With DFT-r2SCAN, we obtain for orthorhombic Cu$_{2}$PbTe$_{3}$ [Imm2] a formation energy of -0.14 eV/atom.